transition-state theory on PBEsol with r²SCAN+rVV10's prefactor gives a single Sb adatom on Si(100)-(2×1), with one Cl on each dimer atom (remark: the same calculation in r2SCAN+rVV10 missed its lab check on barriers; the adatom is metastable, as it's lower once it enters or rearranges the surface; the prefactor is assumed, and may be tenfold off; only a scale, as the barrier is under 3 kT) a per-path rate constant for hopping in the direction with the second-lowest barrier at 25 °C of 1.4e+11 s⁻¹, a per-path rate constant for hopping in the direction with the second-lowest barrier at 100 °C of 1.9e+11 s⁻¹, a per-path rate constant for hopping in the direction with the second-lowest barrier at 250 °C of 2.6e+11 s⁻¹ and a per-path rate constant for hopping in the direction with the second-lowest barrier at 400 °C of 3e+11 s⁻¹. transition-state theory on r²SCAN+rVV10 gives a single W adatom on Cu(110) under 1.5% of biaxial tension (remark: not checked against measurements; the adatom is metastable, as it's lower once it enters or rearranges the surface; functionals disagree on its spin) a per-path rate constant for hopping in the direction with the second-lowest barrier at 25 °C of 1.2e-17 s⁻¹, a per-path rate constant for hopping in the direction with the second-lowest barrier at 100 °C of 9.8e-12 s⁻¹, a per-path rate constant for hopping in the direction with the second-lowest barrier at 250 °C of 5.2e-05 s⁻¹ and a per-path rate constant for hopping in the direction with the second-lowest barrier at 400 °C of 0.28 s⁻¹. transition-state theory on PBEsol predicts that a single Ru adatom on the uncovered anatase TiO<sub>2</sub>(101) surface (remark: the same calculation in r2SCAN+rVV10 missed its lab check on barriers; it lies within the top layers, so is no ordinary adatom; assumes that the spin changes freely along the path; the prefactor is assumed, and may be tenfold off) has a per-path rate constant for hopping in the direction with the second-lowest barrier at 25 °C of 1.2e-26 s⁻¹, a per-path rate constant for hopping in the direction with the second-lowest barrier at 100 °C of 9.2e-19 s⁻¹, a per-path rate constant for hopping in the direction with the second-lowest barrier at 250 °C of 9.5e-10 s⁻¹ and a per-path rate constant for hopping in the direction with the second-lowest barrier at 400 °C of 0.00010 s⁻¹. transition-state theory on RPBE with PBEsol's prefactor predicts that a single Ag adatom on Ru(10-10) (remark: the same calculation in r2SCAN+rVV10 missed its lab check on barriers; the program warned about an electronic state; the slab's magnetism may be an artefact) has a per-path rate constant for hopping in the direction with the second-lowest barrier at 25 °C of 51000 s⁻¹, a per-path rate constant for hopping in the direction with the second-lowest barrier at 100 °C of 1.7e+06 s⁻¹, a per-path rate constant for hopping in the direction with the second-lowest barrier at 250 °C of 9e+07 s⁻¹ and a per-path rate constant for hopping in the direction with the second-lowest barrier at 400 °C of 8.2e+08 s⁻¹. transition-state theory on r²SCAN+rVV10 predicts that an indium adatom on molybdenum (211) (remark: this method missed its lab check on barriers; the slab's magnetism may be an artefact) has a per-path rate constant for hopping in the direction with the second-lowest barrier at 25 °C of 4.9e-11 s⁻¹, a per-path rate constant for hopping in the direction with the second-lowest barrier at 100 °C of 2e-06 s⁻¹, a per-path rate constant for hopping in the direction with the second-lowest barrier at 250 °C of 0.38 s⁻¹ and a per-path rate constant for hopping in the direction with the second-lowest barrier at 400 °C of 310 s⁻¹. transition-state theory on r²SCAN+rVV10 predicts that an individual Nb atom on an uncovered NiAl(110) substrate (remark: this method missed its lab check on barriers) has a per-path rate constant for hopping in the direction with the second-lowest barrier at 25 °C of 0.19 s⁻¹, a per-path rate constant for hopping in the direction with the second-lowest barrier at 100 °C of 96 s⁻¹, a per-path rate constant for hopping in the direction with the second-lowest barrier at 250 °C of 120000 s⁻¹ and a per-path rate constant for hopping in the direction with the second-lowest barrier at 400 °C of 6e+06 s⁻¹. transition-state theory on r²SCAN+rVV10 with PBEsol's prefactor predicts that a hafnium adatom on tungsten (211) (remark: this method missed its lab check on barriers; the program warned about an electronic state; the slab's magnetism may be an artefact) has a per-path rate constant for hopping in the direction with the second-lowest barrier at 25 °C of 1.4e-37 s⁻¹, a per-path rate constant for hopping in the direction with the second-lowest barrier at 100 °C of 1.1e-27 s⁻¹, a per-path rate constant for hopping in the direction with the second-lowest barrier at 250 °C of 2.3e-16 s⁻¹ and a per-path rate constant for hopping in the direction with the second-lowest barrier at 400 °C of 4.3e-10 s⁻¹.